Computed values

When Al2Ca6O (C2/m) is calculated with r2SCAN, the formation energy per atom is -0.81 eV/atom. We ran r²SCAN+rVV10 on CuPO4 (C2/c) and found that its formation energy per atom is -1.62 eV/atom. When Co5Ta (Cmmm) is calculated with r²SCAN+rVV10, the formation energy per atom is -0.01 eV/atom. We ran r2SCAN on Pr2Si (Pnma) and found that its formation energy per atom is -0.56 eV/atom. When CuPt2Zr (P4/mmm) is calculated with r2SCAN, the formation energy per atom is -0.74 eV/atom. We ran r2SCAN on Sr3Rh(CN)3 (P63/m) and found that its formation energy per atom is -0.73 eV/atom. We ran r2SCAN on Mg2GeSiN4 (I-4) and found that its formation energy per atom is -1.02 eV/atom. We ran r²SCAN+rVV10 on Ni2HoB (Pnma) and found that its formation energy per atom is -0.41 eV/atom. When Ga2BaO4 (P63) is calculated with r²SCANh, the formation energy per atom is -2.47 eV/atom. We ran r2SCAN on RbAu3Cd5 (Cmcm) and found that its formation energy per atom is -0.22 eV/atom. We ran r²SCANh on LiNaO2 (P63/mmc) and found that its formation energy per atom is -1.39 eV/atom. We ran r2SCAN on alpha-Mg3Bi2 (P-3m1) and found that its formation energy per atom is -0.32 eV/atom. In experiments on it, the formation enthalpy is -126.8 kJ/mol, or -0.2628 eV/atom.